At the DFT-PBE level, Sr$_{2}$RhNbO$_{6}$ (space group P2$_{1}$/c, no. 14) shows a ΔH$_{f}$ of -2.40 eV per atom.

At the r2SCAN+rVV10 level, CsKHgCl$_{4}$ (space group Ama2, no. 40) shows a ΔH$_{f}$ of -1.68 eV per atom.